First-principles data

We ran HSE03 on MnCo2Ni9 [P4/mmm] and found that its calculated band gap is 0.00 eV. When silicon disulfide (SiS2) [P6_322] is calculated with HSE06+D3(BJ), the calculated band gap is 2.51 eV. We ran PBEsol on NaCa3Ta4N8 [R-3m] (+1.5% strain along the [11-20] axis, no transverse cell relaxation) and found that its calculated band gap is 0.00 eV. We ran mBEEF on Y3Ga2SiGe [Cm] and found that its calculated band gap is 0.00 eV.